Within GGA-PBEsol, sodium calcium phosphide (NaCaP) in P-62m, #189 is found to have a heat of formation of -0.8 eV atom⁻¹.
Within TASK, ordered Ga₀.₅Al₀.₅N in R3m, #160 (+3.6% equibiaxial strain in (0001)) is found to have a computed minimum direct band gap of 3.316 eV.
Within SevenNet-l3i5 (machine-learned potential), PdAu2 in C2/m (remark: without LO-TO splitting) is found to have a maximum zone-center phonon frequency (no LO-TO splitting) of 144 cm^-1.
Within r²SCAN, potassium thallium iodide (KTlI₂) in R3m, #160 is found to have a density of 4.623 g/cc, an avg. NN distance r_NN of 3.541 Å, a unit cell dimension a of 4.874 Å, a c-axis length of 26.05 Å and an average K-site bond length (6 nearest neighbors) of 3.572 Å.
Ni2CuAl3 in Cmmm was studied in r2SCAN+rVV10, where its heat of formation equals -0.5 eV atom⁻¹.
SnPb₃S₃Se in R3m, #160 was studied in PET-MAD-S 1.6 (machine-learned potential), where its cell volume per atom equals 27 A^3/atom.
Within r²SCAN, sodium thallium cadmium telluride (NaTlCdTe₂) in C2/m, #12 is found to have a cell volume per atom of 34 A^3/atom.
KAgAcScSe₄ in P2/m, #10 was studied in r²SCAN, where its mean electronic dielectric constant ε_∞ equals 6.554 and its direction-averaged n(0) equals 2.560.
rubidium zinc tin telluride (Rb₂ZnSnTe₄) in I-42m, #121 was studied in r²SCAN, where its hole effective mass (harmonic mean over directions) equals 0.710 m_e.
CaGe₄O₉ in C2, #5 (-0.5% equibiaxial strain in (010)) was studied in r²SCAN, where its distance from calcium to the furthest atom in its first coordination sphere equals 2.566 Å and its out-of-plane strain ε_⊥ for the (010) orientation equals 0.473 %.
Within PET-OMAD-S (machine-learned potential), LaSbO₃ in R3m, #160 is found to have a cell volume per atom of 21 A^3/atom.
Within MACE-MPA-0 (machine-learned potential), yttrium silver oxide (YAgO₂) in C2/m, #12 is found to have a bulk modulus B of 94 GPa.